Calculated properties

compound	space group	system	functional	remark	result
tetragonal zirconium(IV) oxide	-	+3% uniaxial strain along [110]	rigid-ion Morse (force field)	doubtful	strain energy per atom 18.91 meV atom⁻¹; uniaxial normal stress (compression negative) 18.13 GPa
layered LiRhO$_{2}$	R$\bar{3}$m	-1% biaxial strain in the (0001) plane	PBE	-	strain energy per atom 1.732 meV atom⁻¹; average in-plane stress (tensile positive) -2.817 GPa
CaF2-type platinum dialuminide	-	+1.5% biaxial strain in the (110) plane	MEAM (force field)	-	strain energy per atom 5.027 meV atom⁻¹; average in-plane stress (tensile positive) 2.794 GPa
α-Ti	P63/mmc	+1.6% biaxial strain in the (0001) plane, other dimensions held	PET-MAD-S 1.6 (machine-learned potential)	-	strain energy per atom 6.727 meV atom⁻¹; average in-plane stress (tensile positive) 3.819 GPa
fluorite-type PtSn$_{2}$	-	+3% uniaxial strain along [111]	MACE-MPA-0 (machine-learned potential)	-	strain energy per atom 3.676 meV atom⁻¹; uniaxial normal stress (compression negative) 1.739 GPa
wurtzite InN	P63mc	+2.4% biaxial strain in the (0001) plane, other dimensions held	PET-OMat-S (machine-learned potential)	-	strain energy per atom 15.46 meV atom⁻¹; average in-plane stress (tensile positive) 6.194 GPa
3R-copper(I) gallium oxide	-	-1.2% biaxial strain in the (0001) plane	PET-OMat-S (machine-learned potential)	-	strain energy per atom 2.717 meV atom⁻¹; average in-plane stress (tensile positive) -3.274 GPa
fcc palladium	-	+1.5% biaxial strain in the (001) plane	PET-OMat-S (machine-learned potential)	-	strain energy per atom 1.542 meV atom⁻¹; average in-plane stress (tensile positive) 1.002 GPa
SrGaSiH	P3m1	+2% biaxial strain in the (0001) plane	PET-MAD-S 1.6 (machine-learned potential)	-	strain energy per atom 6.394 meV atom⁻¹; average in-plane stress (tensile positive) 2.641 GPa
phi-AgIn$_{2}$	I4/mcm	-0.5% biaxial strain in the (001) plane	PBEsol	doubtful	strain energy per atom 0.429 meV atom⁻¹
zincblende indium monophosphide	-	-1.5% uniaxial strain along [111]	SCAN	-	strain energy per atom 2.616 meV atom⁻¹; uniaxial normal stress (compression negative) -1.939 GPa
CuAu-ordered Ga$_{2}$PAs	-	+0.75% biaxial strain in the (001) plane	PET-MAD-S 1.6+D3(BJ) (machine-learned potential)	-	strain energy per atom 0.858 meV atom⁻¹; average in-plane stress (tensile positive) 0.857 GPa
Ni$_{2}$Ga$_{3}$	P$\bar{3}$m1	+1% biaxial strain in the (0001) plane	r2SCAN	doubtful	strain energy per atom 2.529 meV atom⁻¹
ferroelectric sodium nitrite	-	+2.25% shear strain between [010] and [100]	PET-MAD-S 1.6 (machine-learned potential)	-	strain energy per atom 0.350 meV atom⁻¹; shear stress component 0.274 GPa
MgHgS$_{2}$	P$\bar{4}$m2	+2% biaxial strain in the (001) plane	PET-OMat-S (machine-learned potential)	-	strain energy per atom 2.568 meV atom⁻¹; average in-plane stress (tensile positive) 0.824 GPa
KLiTe	P4/nmm	+2% uniaxial strain along [001]	vdW-DF-cx	-	strain energy per atom 0.846 meV atom⁻¹; uniaxial normal stress (compression negative) 0.457 GPa
3C-carborundum	F$\bar{4}$3m	+1% uniaxial strain along [110]	PET-MAD-S 1.6 (machine-learned potential)	-	strain energy per atom 1.274 meV atom⁻¹; uniaxial normal stress (compression negative) 4.026 GPa
sphalerite-type cadmium(II) selenide	-	+0.5% biaxial strain in the (001) plane	bond-order (force field)	-	strain energy per atom 0.285 meV atom⁻¹; average in-plane stress (tensile positive) 0.296 GPa
2H-zinc monosulfide	-	+1.6% biaxial strain in the (0001) plane	PET-OMat-S (machine-learned potential)	-	strain energy per atom 4.734 meV atom⁻¹; average in-plane stress (tensile positive) 2.240 GPa
GaBAsSb	R3m	+1.6% biaxial strain in the (0001) plane	MACE-MPA-0 (machine-learned potential)	-	strain energy per atom 4.837 meV atom⁻¹; average in-plane stress (tensile positive) 2.247 GPa
B$_{2}$AsSb	P$\bar{4}$m2	+2.4% biaxial strain in the (001) plane	LAK	-	strain energy per atom 14.22 meV atom⁻¹; average in-plane stress (tensile positive) 5.606 GPa
antiperovskite Ca$_{3}$NSb	-	-1% biaxial strain in the (111) plane	PBE+D4	-	strain energy per atom 2.085 meV atom⁻¹; average in-plane stress (tensile positive) -1.497 GPa
alpha-GeTe	R3m	+2% biaxial strain in the (0001) plane, other dimensions held	r2SCAN	-	strain energy per atom 7.122 meV atom⁻¹; average in-plane stress (tensile positive) 2.085 GPa
half-Heusler hafnium nickel stannide	-	+2.4% biaxial strain in the (001) plane	PBEsol	-	strain energy per atom 18.24 meV atom⁻¹; average in-plane stress (tensile positive) 6.439 GPa
K$_{2}$PdC$_{2}$	P$\bar{3}$m1	+1.5% uniaxial strain along [0001]	PET-OMAD-S (machine-learned potential)	-	strain energy per atom 4.076 meV atom⁻¹; uniaxial normal stress (compression negative) 3.625 GPa
wurtzite AlN	P63mc	-0.5% biaxial strain in the (0001) plane	MEAM (force field)	-	strain energy per atom 0.584 meV atom⁻¹; average in-plane stress (tensile positive) -1.817 GPa
periclase (magnesium monoxide)	-	+3% shear strain between [110] and [001]	rigid-ion Morse (force field)	-	strain energy per atom 2.814 meV atom⁻¹; shear stress component 3.155 GPa
AlB$_{2}$N$_{2}$P	P3m1	-2% biaxial strain in the (0001) plane	LDA	-	strain energy per atom 11.40 meV atom⁻¹; average in-plane stress (tensile positive) -9.793 GPa
α-quartz silicon(IV) oxide	-	+2.4% biaxial strain in the (0001) plane	PBEsol	-	strain energy per atom 2.517 meV atom⁻¹; average in-plane stress (tensile positive) 1.654 GPa
Sn$_{2}$GeSi	P$\bar{4}$m2	+3.6% biaxial strain in the (001) plane, other dimensions held	r2SCAN	-	strain energy per atom 26.79 meV atom⁻¹; average in-plane stress (tensile positive) 4.081 GPa
rocksalt titanium(IV) carbide	Fm$\bar{3}$m	-0.8% biaxial strain in the (001) plane	MEAM (force field)	-	strain energy per atom 2.581 meV atom⁻¹; average in-plane stress (tensile positive) -4.870 GPa
BeZnSe2	R3m	+1.5% biaxial strain in the (0001) plane, other dimensions held	PET-OMAD-S (machine-learned potential)	-	strain energy per atom 4.370 meV atom⁻¹; average in-plane stress (tensile positive) 2.312 GPa